First-principles data

Formula, Symmetry, System, Method, Result
ZrV2N, Cmmm, at 10 GPa, PBEsol, density of states within about 0.2 eV of the Fermi level 0.946 states/eV per atom; mean Fermi velocity 2.272 10⁵ m/s
Ga5NiLu, "P4/mmm, tetragonal", -, HSE06, density of states within about 0.2 eV of the Fermi level 0.337 states/eV per atom; shear modulus (Hill average) 45.33 GPa; Young's modulus (Hill average) 116.0 GPa; elastic constant C11 167.9 GPa; elastic constant C12 37.71 GPa; elastic constant C13 50.28 GPa
Au7Al, "P2/m, monoclinic", -, PBEsol, density of states within about 0.2 eV of the Fermi level 0.341 states/eV per atom
Ga5AsSe4, "Immm, orthorhombic", -, r²SCAN, density of states within about 0.2 eV of the Fermi level 0.290 states/eV per atom
Sc2Rb2P2S, "I4/mmm, tetragonal", -, HSE06, density of states within about 0.2 eV of the Fermi level 0.156 states/eV per atom
Zr4AgC2Bi, "P-6m2, hexagonal", -, HSE06, density of states within about 0.2 eV of the Fermi level 0.408 states/eV per atom
BaSmPt4, F-43m, -, r²SCAN, density of states within about 0.2 eV of the Fermi level 1.912 states/eV per atom; spin polarisation near the Fermi level 69.26 %; largest spin moment on one atom 5.375 μB
InCu4Li, "F-43m, cubic", -, vdW-DF-cx, density of states within about 0.2 eV of the Fermi level 0.434 states/eV per atom